Formula; Case; Method; Remark; Result
gaseous HfCp(NMe2)2; name: (cyclopentadienyl)bis(dimethylamido)hafnium; PBE0-D3(BJ)//ωB97X-D3(BJ); not checked against measurements; "IE_v 5.45 eV; adiabatic ionization energy (AIE) 5.22 eV"
gaseous AlMe3(PH3); name: trimethyl(phosphine)aluminium; PBE0-D3(BJ)//ωB97X-D3(BJ); not checked against measurements; "IE_v 8.86 eV; adiabatic ionization energy (AIE) 8.02 eV"
gaseous ReO2(OMe); name: methoxodioxorhenium; ωB97M-V//ωB97X-D3(BJ); not checked against measurements; "IE_v 9.37 eV; adiabatic ionization energy (AIE) 9.16 eV; EA (vertical) 1.08 eV; adiabatic electron affinity (EA_a) 1.71 eV"
gaseous PdI; name: palladium monoiodide; PBE0-D3(BJ)//ωB97X-D3(BJ); "not checked against measurements; includes a large, rough spin-orbit shift"; "IE_v 8.68 eV; adiabatic electron affinity (EA_a) 2.14 eV"
gaseous MoCp2(OH); name: bis(cyclopentadienyl)(hydroxo)molybdenum; r²SCAN-D4//ωB97X-D3(BJ); not checked against measurements; "IE_v 5.71 eV; adiabatic ionization energy (AIE) 5.61 eV; adiabatic electron affinity (EA_a) 0.70 eV; VDE of the anion 0.95 eV"
gaseous AsOBr2; name: dibromooxoarsenic; PBE0-D3(BJ)//ωB97X-D3(BJ); not checked against measurements; "IE_v 10.10 eV; adiabatic ionization energy (rearranged cation) 9.11 eV; EA (vertical) 3.53 eV; adiabatic electron affinity (EA_a) 4.09 eV; VDE of the anion 4.40 eV"
gaseous ZrCl3(OCH2CF3); name: trichloro(2,2,2-trifluoroethoxo)zirconium; r²SCAN-D4//ωB97X-D3(BJ); not checked against measurements; "IE_v 10.74 eV; adiabatic ionization energy (rearranged cation) 10.33 eV; EA (vertical) 0.43 eV; adiabatic electron affinity (EA_a) 1.26 eV; VDE of the anion 2.19 eV"
gaseous N2; name: nitrogen; B2GP-PLYP-D3(BJ)//ωB97X-D3(BJ); -; "IE_v 15.61 eV; adiabatic ionization energy (AIE) 15.57 eV"